Ba5As2OS [Cmc21, #36] was studied in r2SCAN+rVV10, where its electron mass (along a) equals 0.23 m_e, its electron mass (along c) equals 0.31 m_e and its electron mass (along b) equals 2.7 m_e.
Within r2SCAN+rVV10, TlInSnCl6 [P312, #149] is found to have an electron mass (in the ab plane) of 1.0 m_e and an electron mass (along c) of 0.86 m_e.